Simulation summary

gaseous Mo(OMe)4, name: tetramethoxomolybdenum / ωB97M-V without VV10//ωB97X-D3(BJ) (remark: a ground state's spin is unsure) / μ_tot 0.01 D
Ar + Au system (two neutral atoms in free space), lowest state found, a positive value means Au is the positive end of the dipole / scalar-relativistic r²SCAN / μ(R = 0.3 Å) 3.88 D / μ(R = 0.35 Å) 3.87 D / μ(R = 0.4 Å) 3.76 D / μ(R = 0.45 Å) 2.79 D / μ(R = 0.5 Å) 0.01 D / μ(R = 0.6 Å) -1.06 D
gaseous TeMeBr, name: bromo(methyl)tellurium / ωB97M-V without VV10//ωB97X-D3(BJ) / μ_tot 2.24 D
gaseous In(allyl)Me2, name: (allyl)dimethylindium / ωB97M-V without VV10//ωB97X-D3(BJ) / μ_tot 0.69 D